Simulation summary

Ca7SnN6 (Ibam) was studied in r²SCAN, where its nearest-neighbour bond length d(Sn–N) equals 2.08 Å and its nearest-neighbour bond length d(Ca–N) equals 2.31 Å. Y3Pd2Zn9 (Immm, No. 71) was studied in r²SCAN, where its Y 4d partial density of states at the Fermi level per eV per Y atom equals 1.18, its Pd 4d partial density of states at the Fermi level per eV per Pd atom equals 0.17 and its Zn 3d partial density of states at the Fermi level per eV per Zn atom equals 0.011. Within r²SCAN, NaScCu2P2 (P-3m1, No. 164) is found to have a formation energy per atom of -0.8 eV atom⁻¹. Nb12VAl3 (Pmmm) was studied in r²SCAN, where its formation energy per atom equals -0.2 eV atom⁻¹. Ra2YbRuO6 (Fm-3m, No. 225) was studied in r²SCAN, where its largest sphere-integrated spin magnetic moment equals 1.54 μ_B. SrAlSi5O2N7 (P1, No. 1) was studied in r²SCAN, where its density of states effective mass for electrons equals 0.47 mₑ, its effective density of states in the conduction band at 300 K equals 8.1e+18 cm⁻³, its ΔE to next CB equals 1.17 eV, its m_h equals 2.1 mₑ, its hole DOS mass m_dh equals 2.3 mₑ and its valence band effective density of states N_v at 300 K equals 8.9e+19 cm⁻³. Within r²SCAN, MgTi2Pt9 (P4/mmm, No. 123) is found to have a nearest-neighbour bond length d(Ti–Pt) of 2.69 Å, a closest Pt–Pt contact distance of 2.75 Å and a nearest-neighbour bond length d(Mg–Pt) of 2.77 Å. Within r²SCAN, Pd3PtIn4 (R-3m, No. 166) is found to have a density of states at the Fermi level of 0.32 per eV per atom.